Computed values

DFT-r2SCAN gives LaMgPd2Ga2 (P-3m1) an unscreened Drude plasma frequency ħω_p of 4.72 eV, a minimum unscreened ħω_p over polarizations of 3.74 eV, a first (lowest) plasmon energy of 13.10 eV, a quasi-static Q_LSPR (−ε1/ε2) at 633 nm of 0.63, a solar energy absorption of an opaque layer of 38 % and a visible light transmission (VLT) through a 10 nm film of 35 %.
r2SCAN+U predicts that Zn2CrO4 (Imma) has a net spin moment of 0.29 μB per atom.
r2SCAN+rVV10 shifted to the HSE06 gap predicts that LiScPaSe4 (Imma) has a zero-frequency electronic refractive index of 2.41, a high-frequency dielectric constant ε∞ of 5.79, a real refractive index (589 nm) of 2.62, a birefringence Δn at long wavelengths of 0.025, an optical birefringence at 589 nm of 0.154 and a lowest photon energy with direct absorption coefficient α_dir ≥ 1 μm⁻¹ of 1.87 eV.
r2SCAN+rVV10 predicts that Ag3PtBr8 (C222) has a V/N of 27.0 A^3/atom.
DFT-r2SCAN predicts that Sc4GeTeSe2 (P2/m) has a worst-axis ρ0λ of 33.0 ×10⁻¹⁶ Ω m².
r2SCAN + spin-orbit coupling gives CaGa2SiN4 (I-42m) a SOC-induced valence-band spin splitting of 0.00 meV and a spin splitting of the conduction band of 0.00 meV.
r2SCAN+rVV10 gives Hg6TiAs4Cl7 (Pa-3) an electric field gradient (EFG) Vzz at titanium nuclei of 8.01 ×10²¹ V/m², a quadrupole asymmetry parameter for titanium of 0.33, a magnitude of the Ti quadrupole coupling constant of 47.8 MHz and a highest-frequency Ti NQR line of 10.1 MHz.
DFT-r2SCAN predicts that SrAgSn3 (I4mm) has an ε1 at 633 nm of 4.4 and an imaginary relative permittivity (2nk) at 633 nm of 21.
DFT-r2SCAN predicts that cubic cadmium peroxide (Pa-3) has a V/N of 12.5 A^3/atom.
r2SCAN+U shifted to the HSE06 gap predicts that Nd2AlVO6 (P2_1/c) (remark: 4f levels left out) has a lowest photon energy with direct absorption coefficient α_dir ≥ 1 μm⁻¹ of 3.24 eV, a calculated onset energy in excess of the band gap Eg of 0.29 eV, a lowest photon energy with direct absorption coefficient α_dir ≥ 10 μm⁻¹ of 5.33 eV, a direct absorption coefficient at 589 nm of 0.00 per μm and a photovoltaic efficiency limit of a 0.5 μm film from direct optical transitions of 1.5 %.
DFT-r2SCAN gives ordered Mg0.75Zn0.25O (P-43m) a Pugh's ductility index (B/G) of 2.71, a vl of 7.42 km/s, a transverse wave speed cT of 3.69 km/s, a Debye sound velocity vD of 4.14 km/s, a Debye temperature of 541 K and a minimum lattice contribution to the thermal conductivity of 1.6 W m⁻¹ K⁻¹.
DFT-r2SCAN predicts that Nb2V2C3 (C2/m) has a Nb 4d PDOS per atom integrated over occupied states of 4.0, a V 3d PDOS per atom integrated over occupied states of 3.8, an EF-referenced center of mass of the occupied V 3d partial DOS of -2.81 eV, a C 2p PDOS per atom integrated over occupied states of 3.3 and an EF-referenced center of mass of the occupied C 2p partial DOS of -4.54 eV.